Simulation summary

Task: estimate the r²SCAN+SOC result for electrons in the conduction band of tetragonal ordered CuIn0.5Al0.5S2 (space group I-42m) (remark: The undoped crystal's own electrons and holes change the coefficient by 10 μV/K or more up to 10¹⁸ per cm³ at 900 K, and the second set's often at heavier doping and lower temperature too. Those values hang on the gap, and on giving electrons and holes the same relaxation time. r2SCAN usually makes a gap too narrow. HSE06 gives these bands a gap of 1.75 eV).
Answer: highest power factor over relaxation time (with a coefficient of at least 100 microvolt per K, 600 K) 4.9 ×10¹⁰ W/(m K² s) and highest power factor over relaxation time (with a coefficient of at least 100 microvolt per K, 900 K) 10 ×10¹⁰ W/(m K² s)